Computed values

With r2SCAN+rVV10, we obtain for TiOCl3 in P21 an average electron effective mass of 3.00 m_e.

With r2SCAN, we obtain for PbCePuO2 in I4mm, No. 107 a magnetic moment at the Pb site of -0.08 μB, a magnetic moment at the Ce site of 0.74 μB, a magnetic moment at the Pu site of 4.26 μB and a magnetic moment at the O site of -0.05 μB.

Calculations on Y2Cr2O7 in I4_1/a, No. 88 with r2SCAN+U yield an Y-site V_zz of -14.5 ×10²¹ V/m², an EFG asymmetry parameter η at the Y site of 0.31, a Cr-site V_zz of -6.63 ×10²¹ V/m², an EFG asymmetry parameter η at the Cr site of 0.85, a size of the Cr NMR quadrupolar coupling C_Q of 24.0 MHz and a highest Cr NQR frequency of 13.4 MHz.

With r2SCAN, we obtain for WFe4Zn in F-43m a tungsten 5d occupation number per atom of 5.2, an E_F-referenced center of mass of the occupied W 5d partial DOS of -2.99 eV, an iron 3d occupation number per atom of 6.8, an E_F-referenced center of mass of the occupied Fe 3d partial DOS of -2.69 eV, a zinc 3d occupation number per atom of 9.9 and an E_F-referenced center of mass of the occupied Zn 3d partial DOS of -7.46 eV.